Computed values

DFT-LDA run on monoclinic BiSb5SeTe8 (Cm, #8), free-standing 2D crystal, layer number N = 1 (remark: doubtful: it includes the strain energy of another functional's geometry) finished: heat of formation = -0.08 eV/atom
hybrid DFT (HSE06) run on purple plague (AuAl2) (Fm-3m), Hf substituting for Au, 25% Hf (remark: doubtful: the k-mesh, or the interpolation on it, may be too coarse) finished: electronic density of states near the Fermi level (within about 0.4 eV) = 0.338 states/eV per atom
WC run on epsilon-FeSi, Ni replacing Fe (Ni_{Fe}), 1 out of 16 finished: net spin magnetisation per cell = 1.929 μB, maximum site-projected spin moment = 0.302 μB
MACE-MPA-0 (machine-learned potential) run on LaNbO4 (I41/a), Rh substituting for Nb, 1 in 8 finished: substitution energy E_sub = 8.95 eV
BEEF-vdW run on tetragonal Mn8Co10NiPd (I4/mmm, #139) finished: calculated E_gap = 0.00 eV
DFT (PBEsol) run on Fe3Ga2Si4 (Cmcm) finished: electronic density of states near the Fermi level (within about 0.4 eV) = 0.346 states/eV per atom
WC run on tetragonal Y2AgSn (P4/mmm, #123), neutral Sn vacancy (V_{Sn}), supercell of 32 atoms finished: electronic density of states near the Fermi level (within about 0.4 eV) = 0.881 states/eV per atom
hybrid DFT (HSE06) run on Nb10LiGa7 (P1), middle pair finished: electronic density of states near the Fermi level (within about 0.4 eV) = 0.433 states/eV per atom
BEEF-vdW run on rhombohedral V2RhC (R3m, #160), (11-20)-oriented surface, film thickness 7.1 Å finished: calculated E_gap = 0.00 eV
r2SCAN+rVV10 run on tetragonal HfNbSn (I4/mmm, #139), (001)-oriented surface, film thickness 15.2 Å finished: WF = 3.80 eV
hybrid DFT (HSE06) run on triclinic SnGe5 (P1, #1) finished: calculated E_LUMO − E_HOMO = 0.187 eV
hybrid DFT (HSE06) run on HfSb2 (Pnnm), (010) surface, 3.7 Å film finished: WF = 3.98 eV
DFT (PBEsol) run on monoclinic Ta2Cr2MoFe (C2/m, #12) finished: mass per unit volume = 12.17 g/cm³, average nearest-neighbour interatomic distance = 2.579 Å, lattice parameter a = 8.474 Å, b = 4.856 Å, unit cell dimension c = 4.976 Å, conventional unit cell angle β = 124.6 deg
DFT (r2SCAN) run on tetragonal Ba2MoO4 (I4/mmm, #139), (001)-oriented surface, film thickness 6.7 Å finished: average nearest-neighbour interatomic distance = 2.251 Å, distance between the top and bottom atomic planes of the slab = 4.131 Å, minimum distance between any two atoms = 1.994 Å
DFT (r2SCAN) run on monoclinic Pb7S3Se4 (C2/m, #12) finished: calculated widest band gap in the vicinity of the Fermi level = 0.657 eV, calculated E_LUMO − E_HOMO = 0.657 eV
DFT-LDA run on WMoS2Te2 (R3m), Bi substituting for Mo, 1 in 4 (remark: doubtful) finished: net spin magnetisation per cell = 0.001 μB, maximum site-projected spin moment = 0.000 μB